Calculated properties

Within r²SCAN-D4//PBE0-D3(BJ), the gas-phase reaction Al(N(CH3)2)2Cp → AlH(N(CH3)2)Cp + CH3NCH2 (remark: the same calculation in ωB97M-V missed its lab check on main-group barriers) is found to have a transition-state enthalpy relative to reactants at 298 K, one step of 160.5 kJ mol⁻¹.
Within ωB97M(2)//PBE0-D3(BJ), the gas-phase reaction Sc(MeCp)3 → Sc(cyclo[C(CH2)CHCHCHCH])(MeCp) + cyclo[C(CH3)CHCH2CHCH] (remark: the same calculation in ωB97M-V missed its lab check on main-group barriers; the saddle lies below the separated products; a bond opens before this saddle, over an unknown barrier) is found to have a transition-state enthalpy relative to reactants at 298 K, one step of 183.3 kJ mol⁻¹.
the reaction HfI<sub>4</sub>(g) + Si<sub>2</sub>H<sub>6</sub>(g) → Hf(SiH<sub>3</sub>)I<sub>3</sub>(g) + SiH<sub>3</sub>I(g) was studied in ωB97M-V//ωB97X-D3(BJ) (remark: not checked against measurements), where its activation enthalpy at 298 K relative to the separated reactants on the singlet surface equals 135.7 kJ mol⁻¹.
the gas-phase reaction Rh(thd)3 + NH3 → Rh(NH2)(thd)2 + Hthd (thd: 2,2,6,6-tetramethyl-3,5-heptanedionato) was studied in ωB97M-V//PBE0-D3(BJ) (remark: not checked against measurements; the saddle lies below the separated products; a lower saddle may have been missed; the barrier from the reactants' complex may be much higher), where its enthalpy of activation at 298 K (one step, relative to separated reactants) equals 110.9 kJ mol⁻¹, its one-step Gibbs activation energy at 298 K and 1 bar with respect to the free reactants equals 153 kJ mol⁻¹, its one-step Gibbs activation energy at 500 K and 1 bar with respect to the free reactants equals 184 kJ mol⁻¹ and its one-step Gibbs activation energy at 700 K and 1 bar with respect to the free reactants equals 214 kJ mol⁻¹.